First-principles data

Q: What does rev-vdW-DF2//r²SCAN+rVV10 give for the reaction Hf(NMe2)4 → C8H23HfN4* + H* (by C-H scission; Hf(NMe2)4 = tetrakis(dimethylamido)hafnium) at a full inhibitor layer of acetic acid (bound by AcOH → C2H3O2* + ½ H2; 7.6 per nm²), less one molecule per cell, on bare Ru(0001) (1.57 nm² cell) (remark: not checked against measurements; an unconfirmed saddle)?
A: The transition-state energy relative to the separated reactants is 0.67 eV, the activation energy from the adsorbed state is 1.18 eV and the shift of the transition-state energy by the inhibitor, inhibited less uninhibited surface, each at its best site is 3.51 eV.

Task: estimate the optB88-vdW//r²SCAN+rVV10 result for the reaction MoF6 → MoF5* + F* at a full inhibitor layer of butylphosphonic acid (bound by BuPO3H2 + OH* → PC4H10O3* + H2O; 3.4 per nm²), less one molecule per cell, on a-SiO2 (4.1 OH/nm²) (in-plane cell area 1.45 nm²) (remark: not checked against measurements; an unconfirmed saddle; one patch of a glass that a learned potential made; the slab has a lower form).
Answer: transition-state energy relative to the separated reactants 0.41 eV and activation energy from the adsorbed state 1.51 eV

Task: estimate the optB88-vdW//r²SCAN+rVV10 result for the reaction [C4H9S]* + MoO2Cl2 → Cl* + [C4H9S]MoO2Cl at a full inhibitor layer of butanethiol (bound by BuSH + OH* → C4H9S* + H2O; 5.2 per nm²) on a-InGaZnO4 (6.9 OH/nm²) (in-plane cell area 1.16 nm²) (remark: not checked against measurements; one patch of a glass that a learned potential made; the slab has a lower form; the top may be a constrained point on the way into the layer).
Answer: transition-state energy relative to the separated reactants -0.14 eV

Q: What does optB88-vdW//r²SCAN+rVV10 give for the reaction MoCl5 → MoCl5* (between the inhibitors) at a full inhibitor layer of butylamine (bound by BuNH2 → C4H10N* + ½ H2; 5.9 per nm²), less one molecule per cell, on bare Mo(110) (1.54 nm² cell) (remark: not checked against measurements; the top may be a constrained point on the way into the layer)?
A: The transition-state energy relative to the separated reactants is -1.10 eV.

Task: estimate the rev-vdW-DF2//r²SCAN+rVV10 result for the reaction Ru(EtCp)2 → C14H17Ru* + H* (by C-H scission; Ru(EtCp)2 = bis(ethylcyclopentadienyl)ruthenium) at a full inhibitor layer of (dimethylamino)trimethylsilane (bound by SiMe3(NMe2) → SiC5H14N* + ½ H2; 2.0 per nm²), less one molecule per cell, on bare Co(0001) surface (in-plane cell area 1.47 nm²) (remark: not checked against measurements; the top may be a constrained point on the way into the layer).
Answer: transition-state energy relative to the separated reactants -0.12 eV, activation energy from the adsorbed state 1.01 eV and shift of the transition-state energy by the inhibitor, inhibited less uninhibited surface, each at its best site 0.26 eV

Q: What does ωB97M-V//r²SCAN+rVV10 give for the reaction O-H* + MoO2Cl2 → O-MoO2Cl* + HCl at a full inhibitor layer of ethanol (bound by EtOH + OH* → C2H5O* + H2O; 4.1 per nm²), less one molecule per cell, on a-TiO2 (4.1 OH/nm²) (in-plane cell area 1.46 nm²) (remark: not checked against measurements; from a constrained structure, not a true saddle; one patch of a glass that a learned potential made; the products lie above the transition state)?
A: The transition-state energy relative to the separated reactants is -0.21 eV and the shift of the transition-state energy by the inhibitor, inhibited less uninhibited surface, each at its best site is 0.57 eV.

Task: estimate the rev-vdW-DF2//r²SCAN+rVV10 result for the reaction [C2H3O2]* + HfCp(NMe2)3 → NMe2* + [C2H3O2]Hf(C5H5)(NMe2)2* (HfCp(NMe2)3 = (cyclopentadienyl)tris(dimethylamido)hafnium) at a full inhibitor layer of acetic acid (bound by AcOH → C2H3O2* + ½ H2; 7.4 per nm²) on bare W(110) surface (in-plane cell area 1.48 nm²) (remark: not checked against measurements; from a constrained structure, not a true saddle).
Answer: transition-state energy relative to the separated reactants 8.06 eV and activation energy from the adsorbed state 8.57 eV

Task: estimate the r²SCAN+rVV10 result for the reaction Si-O + H2O → Si-OH + H-O of one molecule with one Si-O bond in amorphous SiO2 with one OH group to six Si (modelled as Si36O75H6) (mean over 3 typical bonds) (remark: barely checked against measurements; the glass is a bond-switching model; probably about 0.2 eV too low, to judge by coupled cluster on molecules).
Answer: ΔE‡ (relative to the separated gas molecule and glass) 1.15 eV and activation energy relative to the molecule's lowest-energy state next to the bond 1.64 eV

Task: estimate the rev-vdW-DF2 on r²SCAN+rVV10 geometries result for the reaction Si-O + NH3 → Si-NH2 + H-O of one molecule with one Si-O bond in Si4O5N2 with an amorphous structure (attack on Si bonded to 2 O and 2 N, cleaving one 1.65 Å bond to O that bridges 2 Si at 91°, site chosen for low TS energy) (remark: barely checked against measurements; a learned potential made the glass; probably about 0.2 eV too low, to judge by coupled cluster on molecules).
Answer: ΔE‡ (relative to the separated gas molecule and glass) 0.43 eV and activation energy relative to the molecule's lowest-energy state next to the bond 0.54 eV

Task: estimate the HSE06-D3(BJ)//r²SCAN+rVV10 result for the reaction N-[C3H7Cl2Si]* + Ru(EtCp)2 → N-Ru(EtCp)* + [C3H7Cl2Si]EtCp (Ru(EtCp)2 = bis(ethylcyclopentadienyl)ruthenium) at a full inhibitor layer of trichloro(propyl)silane (bound by Si(nPr)Cl3 + H* → SiC3H7Cl2* + HCl; 2.6 per nm²), less one molecule per cell, on amorphous Si3N4 with 4.3 NH2 and 4.3 NH per nm² (1.16 nm² cell) (remark: not checked against measurements; a spectator ligand has slipped on or left its metal; from a constrained structure, not a true saddle; its edge-sharing tetrahedra may be unusually reactive; one patch of a glass that a learned potential made; the slab has a lower form).
Answer: transition-state energy relative to the separated reactants 3.20 eV and activation energy from the adsorbed state 4.00 eV

Q: What does r²SCAN+rVV10 give for the reaction Hf(NMe2)4 → HfC8H24N4(H)* (in which the surface's O-H bond parts, with what it took from the surface in brackets; Hf(NMe2)4 = tetrakis(dimethylamido)hafnium) at a full inhibitor layer of ethanol (bound by EtOH + OH* → C2H5O* + H2O; 5.9 per nm²), less one molecule per cell, on amorphous HfO2 with 6.7 OH per nm² (1.19 nm² cell) (remark: not checked against measurements; one patch of a glass that a learned potential made)?
A: The transition-state energy relative to the separated reactants is -0.18 eV, the activation energy from the adsorbed state is 0.66 eV and the shift of the transition-state energy by the inhibitor, inhibited less uninhibited surface, each at its best site is 2.27 eV.

Task: estimate the rev-vdW-DF2//r²SCAN+rVV10 result for the reaction [CH3O3S]* + MoO2Cl2 → Cl* + [CH3O3S]MoO2Cl at a full inhibitor layer of methanesulfonic acid (bound by MeSO3H + OH* → CH3SO3* + H2O; 3.6 per nm²), less one molecule per cell, on a-Al2O3 (7.2 OH/nm²) (in-plane cell area 1.11 nm²) (remark: not checked against measurements; one patch of a glass that a learned potential made; the slab has a lower form).
Answer: transition-state energy relative to the separated reactants 0.61 eV, activation energy from the adsorbed state 1.66 eV, energy of the adsorbed products relative to the separated reactants -0.58 eV and ΔE_rxn (separated reactants → separated products) 0.69 eV

Task: estimate the rev-vdW-DF2//r²SCAN+rVV10 result for the reaction Ru(EtCp)(NC4H4) → Ru(EtCp)* + NC4H4* (Ru(EtCp)(NC4H4) = (ethylcyclopentadienyl)(pyrrolyl)ruthenium) on bare C54-TiSi2(001) (1.57 nm² cell) (remark: r2SCAN+rVV10 missed its lab check on barriers; a higher saddle may lie on the way; the slab has a lower form).
Answer: transition-state energy relative to the separated reactants -3.66 eV

Task: estimate the r²SCAN on r²SCAN+rVV10 geometries result for the reaction Si-C + HF → Si-F + H-C of one molecule with one Si-C bond in amorphous SiC:H dielectric whose H atomic fraction is 42% (represented by Si40C44H60) (one site picked for a low TS, d(Si–C) = 1.9 Å, CN(attacked Si) = 4 C, CN(leaving C) = 4 Si, ∠Si–C–Si = 84°, 104°, 136° to the bond) (remark: barely checked against measurements; the glass is a bond-switching model; probably about 0.2 eV too low, to judge by coupled cluster on molecules).
Answer: ΔE‡ (relative to the separated gas molecule and glass) 0.70 eV and activation energy relative to the molecule's lowest-energy state next to the bond 1.04 eV

Q: What does rev-vdW-DF2//r²SCAN+rVV10 give for the reaction [C4H9O3P]H* + Ru(EtCp)(dmpd) → [C4H9O3P]Ru(EtCp)* + Hdmpd (Ru(EtCp)(dmpd) = (2,4-dimethylpentadienyl)(ethylcyclopentadienyl)ruthenium) at a full inhibitor layer of butylphosphonic acid (bound by BuPO3H2 → PC4H10O3* + ½ H2; 5.6 per nm²), less one molecule per cell, on TiN (100), bare (in-plane cell area 1.78 nm²) (remark: not checked against measurements; from a constrained structure, not a true saddle)?
A: The transition-state energy relative to the separated reactants is 4.04 eV and the activation energy from the adsorbed state is 4.65 eV.

Task: estimate the ωB97M-V//r²SCAN+rVV10 result for the reaction O-H* + HfCl4 → O-HfCl3* + HCl at a full inhibitor layer of bis(dimethylamino)dimethylsilane (bound by SiMe2(NMe2)2 + H* → SiC4H12N* + C2H7N; 2.3 per nm²) on hydroxylated monoclinic ZrO2 (-111) surface with a bridging OH density of 4.5 nm⁻² (in-plane cell area 1.33 nm²) (remark: not checked against measurements; a higher saddle may lie on the way; from a constrained structure, not a true saddle; the reference layer relaxed to a lower form; the true top may be higher).
Answer: transition-state energy relative to the separated reactants 2.22 eV, activation energy from the adsorbed state 2.63 eV and shift of the transition-state energy by the inhibitor, inhibited less uninhibited surface, each at its best site 4.63 eV

Task: estimate the rev-vdW-DF2//r²SCAN+rVV10 result for the reaction Hf(NEtMe)4 → Hf(NEtMe)3* + NEtMe* (Hf(NEtMe)4 = tetrakis(ethylmethylamido)hafnium) at a full inhibitor layer of acetic acid (bound by AcOH → C2H3O2* + ½ H2; 6.7 per nm²), less one molecule per cell, on bare Cu(111) surface (in-plane cell area 1.48 nm²) (remark: not checked against measurements; the inhibitors move aside, over an unknown barrier).
Answer: transition-state energy relative to the separated reactants 0.90 eV, activation energy from the adsorbed state 1.52 eV, shift of the transition-state energy by the inhibitor, inhibited less uninhibited surface, each at its best site 1.77 eV and energy of the adsorbed products relative to the separated reactants -0.83 eV

Q: What does optB88-vdW//r²SCAN+rVV10 give for the reaction MoO2Cl2 → MoO2Cl* + Cl* on bare CoSi2(111), ending in a Si-Co-Si trilayer (1.10 nm² cell) (remark: r2SCAN+rVV10 missed its lab check on barriers; a higher saddle may lie on the way; other bonds change too)?
A: The transition-state energy relative to the separated reactants is -2.44 eV.

Q: What does r²SCAN on r²SCAN+rVV10 geometries give for the reaction Si-N + H2O → Si-OH + H-N of one molecule with one Si-N bond in non-crystalline SiCN hydrogenated to 39 at.% H (cell formula Si36N22C28H54) (one representative reaction site, r(Si–N) = 1.72 Å, first shell of attacked Si: 3 N + 1 C, of leaving N: 1 H + 2 Si, at 118° and 128° from the N–Si bond) (remark: barely checked against measurements; the glass is a bond-switching model; other bonds change too; probably about 0.2 eV too low, to judge by coupled cluster on molecules; leaves out any barrier to the bond's final parting)?
A: The ΔE‡ (relative to the separated gas molecule and glass) is 1.86 eV and the activation energy relative to the molecule's lowest-energy state next to the bond is 1.98 eV.

Q: What does r²SCAN+rVV10 give for the reaction Si-O + NH3 → Si-NH2 + H-O of one molecule with one Si-O bond in borophosphosilicate glass with three B and two P to 14 Si (modelled as Si28B6P4O75) (lowest found in a search over such bonds) (remark: barely checked against measurements; the glass is a bond-switching model; probably about 0.2 eV too low, to judge by coupled cluster on molecules)?
A: The ΔE‡ (relative to the separated gas molecule and glass) is 0.10 eV.

Q: What does r²SCAN+rVV10 give for the reaction Na-O + H2O → Na-OH + H-O of one molecule with one Na-O bond in amorphous Na2Si2O5 (at one 2.23 Å bond picked as typical, with the attacked Na bonded to 5 O, and the leaving O to 1 Si and 3 Na at angles of 97°, 97° and 134° to the bond) (remark: barely checked against measurements; a learned potential made the glass; other bonds change too; probably about 0.2 eV too low, to judge by coupled cluster on molecules; the search is unsure in glasses with a metal; the attacked bond doesn't fully break)?
A: The ΔE‡ (relative to the separated gas molecule and glass) is 0.55 eV.

Q: What does r²SCAN on r²SCAN+rVV10 geometries give for the reaction Si-O + HBr → Si-Br + H-O of one molecule with one Si-O bond in porous carbon-doped oxide (SiCOH) with a methyl-to-silicon ratio of 2:3 (Si27C18O45H54 supercell) (representative scissile bond of 1.61 Å, attacked Si center 4-fold coordinated by O, departing O 2-fold by Si with a bond angle of 143°) (remark: barely checked against measurements; the glass is a bond-switching model; probably about 0.2 eV too low, to judge by coupled cluster on molecules; the highest of 2 saddles)?
A: The ΔE‡ (relative to the separated gas molecule and glass) is 1.50 eV and the activation energy relative to the molecule's lowest-energy state next to the bond is 1.68 eV.

Task: estimate the r²SCAN+rVV10 result for the reaction [C4H9S]* + HfCl4 → Cl* + [C4H9S]HfCl3 at a full inhibitor layer of butanethiol (bound by BuSH + OH* → C4H9S* + H2O; 5.6 per nm²), less one molecule per cell, on Cu2O(100) with a bridging OH density of 5.6 nm⁻², as a model of the native oxide on Cu (in-plane cell area 1.43 nm²) (remark: not checked against measurements; from a constrained structure, not a true saddle; the true top may be higher).
Answer: transition-state energy relative to the separated reactants 1.60 eV and activation energy from the adsorbed state 2.01 eV

Q: What does r²SCAN+rVV10 give for the reaction Si-H + H2O → Si-OH + H2 of one molecule with one Si-H bond in hydrogenated amorphous silicon nitride (a-SiN:H, 20 at.% H, Si44N62H26 supercell) (one 1.48 Å bond sampled as typical, leaving H initially bonded to 1 Si, attacked Si lying 1.48 Å from its H neighbour and 1.74, 1.75 and 1.78 Å from its three N neighbours) (remark: barely checked against measurements; the glass is a bond-switching model; probably about 0.2 eV too low, to judge by coupled cluster on molecules)?
A: The ΔE‡ (relative to the separated gas molecule and glass) is 1.45 eV and the activation energy relative to the molecule's lowest-energy state next to the bond is 2.16 eV.